{"compound": "Ga₄Al₃P₂As₅", "space_group": "Cm, no. 8", "system": "neutral arsenic vacancy (site 5 of 5), periodic cell with 42 atoms", "method": "vdW-DF2", "calculated largest Eg near the Fermi energy [eV]": 0.739, "calculated HOMO-LUMO energy gap ΔEHL [eV]": 0.000}
{"compound": "TlGaF₆", "space_group": "R3̄, no. 148", "system": "silicon-for-gallium substitution, substituted fraction x = 1/4", "method": "PBEsol+D3(BJ)", "calculated largest Eg near the Fermi energy [eV]": 2.987, "calculated HOMO-LUMO energy gap ΔEHL [eV]": 0.000}